First-principles data

formula & symmetry & system & method & remark & result \\
\hline
MgZnO2 & Pmc21 & (130) surface & r²SCAN & - & surface energy σ 1.33 J/m^2 \\
ordered GaSb0.5P0.5 & I-42d & - & r²SCAN+rVV10 & - & ρ_calc 5.08 g/cm3; signed distance to the hull of all other phases (positive above) 34 meV/atom; atomization energy per atom 3.43 eV atom⁻¹ \\
Zn4GeTe5 & P3m1 & - & HSE06 & - & computed band gap 1.61 eV \\
B1 BaSe & - & wavelength: 355, thickness: 2000, diameter: 80, bias: 5, gap: HSE06, bands: semilocal, electron mobility: 42, hole mobility: 22, shift: 0.59 & a photodiode's simulation (drift-diffusion from r²SCAN+rVV10 and HSE06, with an input set by hand) & with an input set by hand & photodiode 3 dB bandwidth 3.19 GHz; QE at 355 nm 99 %; bandwidth-efficiency product 3.16 GHz; saturation photocurrent density 388.2 A/cm² \\